Computed values

Within LDA, a neutral H vacancy in orthorhombic NaHF2 (space group No. 58) (32-atom supercell, referenced to the pure elements) (remark: doubtful: it includes the strain energy of another functional's geometry) is found to have a formation energy E_f of 4.35 eV.
CsRbIn2O2 (space group Cm) was studied in PBEsol, where its average electron effective mass equals 0.41 m₀.
A (010) film of BaIr2Sn2 (about 12 Å thick (on the ordered crystal's own axes), with Si for the outermost Sn) was studied in SOGGA, where its workfunction equals 3.81 eV.
triclinic GaIn6As3Sb4 (space group No. 1) was studied in HSE03, where its theoretical electronic gap between occupied and empty levels equals 0.000 eV.
Within PBEsol, Pd replacing Zn in tetragonal spinel V2ZnO4 (substitution level 1/4) (remark: not the ground state) is found to have a DOS within ~0.4 eV of EF of 0.661 states/eV per atom, a spin polarisation in the vicinity of the Fermi level of 76.03 %, a net spin magnetic moment per cell of 13.64 μB and a highest spin moment of any atom of 1.427 μB.
Within OFR2, a thin (10-10)-oriented layer of AlTaTi (≈8 Å thick, Al → Ga substitution at the outermost Al sites) is found to have a workfunction of 3.93 eV.
Within HSE06+D3(BJ), I replacing Te (site 6 of 6) in monoclinic InBi3Te6 (space group No. 8) (substitution level 1/18) is found to have a theoretical electronic gap between occupied and empty levels of 0.000 eV.
CaPd6In6 (space group Immm) was studied in PBEsol, where its E_f equals -0.56 eV atom⁻¹.
Within PBEsol+DMFT, Mo replacing Au in β-AuTi3 (space group No. 223) (25% Mo substitution) is found to have a max. long-lived d moment (PM state) of 0.221 μB and a largest instantaneous d-shell moment m_inst of 1.781 μB.
orthorhombic FeSc3C4 (0 1 0) (space group No. 71) (film thickness 4.3 Å) was studied in PBEsol, where its DOS within ~0.2 eV of EF equals 0.538 states/eV per atom and its highest spin moment of any atom equals 0.000 μB.
tetragonal Ni2Nb3 (1 1 0) (space group No. 139) (film thickness 4.5 Å) was studied in OFR2, where its DOS within ~0.2 eV of EF equals 1.239 states/eV per atom.
A neutral Ge vacancy in tetragonal Zn2ScGe (space group No. 123) (32 atoms/cell) was studied in r2SCAN, where its average nearest-neighbor outward relaxation at the defect site equals -0.040 angstrom and its largest displacement of a host atom equals 0.075 angstrom.